DFT results

According to full matrix elements in PBEsol, on HSE06's bands, chalcopyrite-type zinc germanium diphosphide (carriers: holes) has a hole mobility μh (full matrix elements) of 480 cm2/V·s.
According to full matrix elements in PBEsol, on HSE06's bands, tetragonal ZnCdTe2 (space group I-42d, #122) has a hole mobility μh (full matrix elements) of 120 cm2/V·s.
According to full matrix elements in PBEsol, on HSE06's bands, CsKAg2Te2 (space group P-3m1) has a hole mobility μh (full matrix elements) of 240 cm2/V·s.
According to full matrix elements in PBEsol, on HSE06's bands, BeTe (space group F-43m) has a hole mobility μh (full matrix elements) of 520 cm2/V·s.